Calculated properties

DFT-r2SCAN predicts that TiSnO4 (space group I-4m2) has a ΔHf of -2.52 eV atom⁻¹. DFT-r2SCAN gives LaCaSi4 (space group P6/mmm) an atomic volume of 20.9 Å3/atom. When FeS (hexagonal) is measured, the ordered moment is 4 μB (for Fe, neutron diffraction). DFT-r2SCAN predicts that mackinawite (iron(II) sulfide) has a max. atomic moment of 2.95 μ_B, a magnetic polarization J of 0.00 T and a ferromagnetic stabilization energy relative to the lowest competing magnetic order of -359 meV per magnetic atom. DFT-PBE gives RhLiSeS (space group P3m1) an atomic volume of 17.2 Å3/atom. DFT-r2SCAN gives Th7YC (space group R3m) an atomic volume of 29.8 Å3/atom. r2SCAN+rVV10 gives Ba2ScHO3 (space group P4/nmm) a ΔHf of -2.87 eV atom⁻¹. DFT-r2SCAN predicts that Mg8Ca13Te7O42 (space group R3) has a ΔHf of -2.50 eV atom⁻¹. r2SCAN+rVV10 gives HClO (space group Cmc21) an atomic volume of 14.6 Å3/atom.